1. hafnium(IV) oxide (HfO2) in Pca21, No. 29, vacancy–Si complex (V_O–Si_Hf), charge -1, spin 1/2, on the O site with 3 Hf at a mean 2.10 Å, about C1 symmetry, nucleus: O with 1 Si at 1.75 Å and 2 Hf at 2.08 to 2.24 Å, 1.75 Å from the atom with the most spin: r²SCAN on HSE06 geometries (remark: the electron may be partly the host's own; the sign means little, as η is near 1) nuclear quadrupole coupling constant of ¹⁷O -2.88 MHz
2. baddeleyite (zirconium(IV) oxide), Si–Ga complex (Si_Zr–Ga_Zr), charge 0, spin 1/2, about C1 symmetry, nucleus: O with 4 Zr at 2.15 to 2.36 Å, 2.51 Å from the atom with the most spin: r²SCAN on HSE06 geometries (remark: a lower, rearranged state exists) nuclear quadrupole coupling constant of ¹⁷O -0.88 MHz, atomic spin population (Voronoi partitioning) 0.043 electrons
3. low quartz (silicon(IV) oxide), Os-for-Si substitution (Os_Si), charge +2, spin 1, about C2 symmetry, nucleus: O with 2 Si at 1.58 to 1.62 Å, 3.95 Å from the atom with the most spin, mean of 2 alike: r²SCAN on HSE06 geometries (remark: the ground state is unsure) nuclear quadrupole coupling constant of ¹⁷O -5.23 MHz, atomic spin population (Voronoi partitioning) 0.007 electrons
4. corundum (aluminum(III) oxide), Zn–Zn complex (Zn_Al–Zn_Al), charge -1, spin 1/2, about C1 symmetry, nucleus: O with 3 Al at 1.82 to 1.95 Å and 1 Zn at 2.15 Å, 2.78 Å from the atom with the most spin: r²SCAN on HSE06 geometries (remark: HSE06, which gave the structure, may spread the hole too far; the sign means little, as η is near 1) nuclear quadrupole coupling constant of ¹⁷O 1.59 MHz
5. hafnium zirconate (HfZrO4) in Pc, No. 7, Y–N complex (Y_Zr–N_O), polar orthorhombic phase, Hf and Zr in alternate (001) planes, charge +3, spin 1/2, on the O site with 1 Hf and 2 Zr at a mean 2.11 Å, about C1 symmetry, nucleus: O with 1 N at 1.35 Å, 1 Zr at 2.24 Å, 1 Hf at 2.30 Å and 1 Y at 2.45 Å, 1.35 Å from the atom with the most spin: r²SCAN on HSE06 geometries nuclear quadrupole coupling constant of ¹⁷O -12.1 MHz, atomic spin population (Voronoi partitioning) 0.132 electrons
6. magnesium monoxide (MgO) in Fm-3m, No. 225, vacancy–Sc complex (V_O–Sc_Mg), charge 0, spin 1/2, about C2v symmetry, nucleus: O with 5 Mg at 2.03 to 2.14 Å and 1 Sc at 2.21 Å, 2.21 Å from the atom with the most spin, mean of 2 alike: r²SCAN on HSE06 geometries nuclear quadrupole coupling constant of ¹⁷O -0.74 MHz, atomic spin population (Voronoi partitioning) 0.047 electrons